MS1 predicts that a neutral vacant arsenic site (VAs) (site 2 of 6) in GaAl6PAs6 (space group R3m, No. 160) (42-atom cell) has a maximum local spin moment of 0.074 μ_B.